First-principles data

formula; method; remark; ΔE_form [eV atom⁻¹]
non-crystalline Si0.49La0.29Sc0.22O1.449N0.198; r²SCAN; a learned potential made the glass; -3.111
non-crystalline (SiO2)0.699(MgO)0.208(La2O3)0.093; r²SCAN; a learned potential made the glass; -3.072
non-crystalline (Al2O3)0.528(SiO2)0.4(Sc2O3)0.072; r²SCAN; a learned potential made the glass; -3.112
non-crystalline Ge26As29Se16.6S28.4; r²SCAN+D3; a learned potential made the glass; -0.098
non-crystalline Ge5As17Te78; r²SCAN+D3; a learned potential made the glass; 0.101
non-crystalline (SiO2)0.802(La2O3)0.15(Ta2O5)0.048; r²SCAN; a learned potential made the glass; -3.120
non-crystalline Si0.63Al0.32Ti0.05O1.602N0.158; r²SCAN; a learned potential made the glass; -2.760
non-crystalline (Al2O3)0.361(SiO2)0.571(TiO2)0.068; r²SCAN; a learned potential made the glass; -3.017